Calculated properties

Calculations on an O atom (bonded to 2 Ga and 1 Zn; 3.04 Å from the defect) at an O vacancy (charge +2; the missing O was bonded to 1 In, 1 Ga and 1 Zn; nearest metals Ga at 2.1 Å, Zn at 2.1 Å, In at 2.5 Å, Ga at 3.0 Å and Zn at 3.4 Å) in a-InGaZnO4 with r²SCAN (remark: such values missed their lab check; a learned potential made the glass) yield a ¹⁷O NMR quadrupolar coupling parameter C_Q of 4.96 MHz and a η_Q of 0.46.